Simulation summary

formula, space group, functional, remark, formation enthalpy [eV per atom]
Zr4GaB, P4/mcc, r2SCAN, -, -0.4
TaNi2Te2, Pnma, MACE-MPA-0 (machine-learned potential), doubtful: it includes the strain energy of another functional's geometry, -0.4
Pb₆SSe₅, "C2/m, No. 12", HSE06, -, -0.6
Hg₃S₂Se, "P3m1, No. 156", r2SCAN+D4, -, -0.2
Pd₃Rh₄PtAg₄, "Cm, No. 8", HSE06, -, 0.1
MoCoGa, "F4̄3m, No. 216", mBEEF, doubtful: it includes the strain energy of another functional's geometry, -0.2
ScZr2Au6, C2/m, PET-MAD-S 1.6 (machine-learned potential), -, -0.7
AgCl4, C2/m, SOGGA11, doubtful: it includes the strain energy of another functional's geometry, 0.0